Simulation summary

r2SCAN+rVV10 predicts that HCl adsorbate on an AlN(10-10) slab whose top Al each carry one F and whose top N each carry one H (molecularly adsorbed at 1.08 per nm²) has a net Bader charge on the adsorbate of 0.03 e and a vacuum level shift on adsorption of -0.07 eV.
r2SCAN+rVV10 predicts that N2H4 precursor or reactant on an unpassivated β-Ga2O3(010) surface (molecularly adsorbed at 0.73 per nm²) (remark: the surface is metastable, as it has a lower form) has a net Bader charge on the adsorbate of 0.22 e and a vacuum level shift on adsorption of -1.18 eV.
rev-vdW-DF2 predicts that a CHOH surface species on NiSi(010) with Ni and Si in the outermost layer (axis lengths b < a < c) has a net Bader charge on the adsorbate of -1.22 e, a work function change on adsorption (one adsorbate per 1.16 nm²) of -0.23 eV and a highest harmonic wavenumber of the adsorbate of 3409 cm-1.
rev-vdW-DF2 gives NiAl(110) slab, Al/Ni-terminated, with adsorbed atomic C a net Bader charge on the adsorbate of -1.85 e, a work function change on adsorption (one adsorbate per 0.94 nm²) of -0.02 eV and a highest harmonic wavenumber of the adsorbate of 730 cm-1.
rev-vdW-DF2 gives CH2CNC adsorbed on Ru(0001) a net Bader charge on the adsorbate of -0.94 e, a work function change on adsorption (one adsorbate per 1.02 nm²) of -0.02 eV and a highest harmonic wavenumber of the adsorbate of 3045 cm-1.
r2SCAN+rVV10 predicts that N2H4 adsorbed on Si(100)-(2×1), with one F on each dimer atom (coverage 0.85 per nm², intact) has a net Bader charge on the adsorbate of 0.05 e and a vacuum level shift on adsorption of -0.71 eV.
rev-vdW-DF2 gives SiHCl(ads) on CoSi2(111) with Si termination (remark: some starts fell apart, so it may be short-lived) a net Bader charge on the adsorbate of 0.09 e, a work function change on adsorption (one adsorbate per 1.12 nm²) of 0.01 eV and a highest harmonic wavenumber of the adsorbate of 2134 cm-1.
r2SCAN+rVV10 gives Zr(NMe2)4 adsorbed on hydroxylated anatase TiO2(001), with 4.7 terminal OH per nm² (coverage 0.78 per nm², intact) (remark: the real surface's reconstruction is left out; at best metastable, as a reacted form is lower in r2SCAN+rVV10) a net Bader charge on the adsorbate of 0.32 e and a vacuum level shift on adsorption of -1.21 eV.
rev-vdW-DF2 predicts that cyclo[C(CHCH)CHCHCHCH] adsorbed on Mo(110) has a net Bader charge on the adsorbate of -1.76 e, a work function change on adsorption (one adsorbate per 1.12 nm²) of -0.71 eV and a highest harmonic wavenumber of the adsorbate of 3083 cm-1.
rev-vdW-DF2 predicts that Rh(EtCp) adsorbed on Rh(211) has a net Bader charge on the adsorbate of -0.05 e, a work function change on adsorption (one adsorbate per 1.07 nm²) of -0.93 eV and a highest harmonic wavenumber of the adsorbate of 3108 cm-1.
rev-vdW-DF2 gives CH3 adsorbed on Al-terminated θ-CuAl2(001) precovered with 8.2 CH3 per nm² (supercell area of 1.46 nm²) (remark: the surface itself rearranges; the layer rearranges into a higher form than its reference, and a lower one may exist) a net Bader charge on the adsorbate of -0.67 e, a work function change on adsorption of 0.04 eV and a highest harmonic wavenumber of the adsorbate of 3076 cm-1.
rev-vdW-DF2 gives CH3CH(CH3)NCHCNC(CH2)CH3(ads) on NiSi2(111) with Si termination a net Bader charge on the adsorbate of -1.72 e, a work function change on adsorption (one adsorbate per 1.54 nm²) of -0.80 eV and a highest harmonic wavenumber of the adsorbate of 3042 cm-1.
rev-vdW-DF2 gives MoO2Cl2 adsorbed on Si-terminated tetragonal MoSi2(112) precovered with 7.3 O per nm² (1.24 nm² cell) (remark: the surface itself rearranges; an adsorbed state may be short-lived; it may split as it lands; the layer has a lower arrangement that the search missed; may include a further rebuilding of the surface) a net Bader charge on the adsorbate of -2.91 e, a work function change on adsorption of 0.20 eV and a highest harmonic wavenumber of the adsorbate of 710 cm-1.
r2SCAN+rVV10 predicts that Hf(OiPr)4 adsorbed on hydroxylated monoclinic HfO2(-111), with 2.3 terminal OH and 2.3 bridging OH per nm² (molecularly adsorbed at 0.57 per nm²) has a net Bader charge on the adsorbate of 0.04 e and a vacuum level shift on adsorption of -0.50 eV.
r2SCAN+rVV10 gives RuCp2 adsorbed on Si0.5Ge0.5(100)-(2×1), with one Cl on each dimer atom (molecularly adsorbed at 0.82 per nm²) (remark: the gap nearly closes, so it's sensitive to the cell and method; one random arrangement of the alloy) a net Bader charge on the adsorbate of 0.06 e and a vacuum level shift on adsorption of -0.30 eV.
rev-vdW-DF2 predicts that CH3CH(CH3)C(CH3)CH3(ads) on RuAl(100) with Al termination has a net Bader charge on the adsorbate of -0.89 e, a work function change on adsorption (one adsorbate per 1.07 nm²) of 0.08 eV and a highest harmonic wavenumber of the adsorbate of 3016 cm-1.